Calculated properties

Crystal & Symmetry & Theory & Shear modulus G [GPa] & Tensile modulus [GPa] & Poisson ratio & Calculated density [g cm⁻³] & Bulk modulus B [GPa] & Universal anisotropy \\
\hline
ZrGaBr$_{7}$ & Pc & r2SCAN+rVV10 & 4.5 & 11.7 & 0.30 & 3.73 & 9.1 & 2.1 \\
WTmO$_{4}$Cl & P$\bar{1}$ & r2SCAN & 28.0 & 74.5 & 0.33 & 6.36 & 70.0 & 2.0 \\
InSrBaSbO$_{6}$ & F$\bar{4}$3m & r2SCAN & 87.6 & 221 & 0.26 & 6.67 & 153 & 0.03 \\
C6H6N2O8U & Pc & r2SCAN+rVV10 & 13.8 & 35.0 & 0.27 & 3.31 & 21.9 & 2.0 \\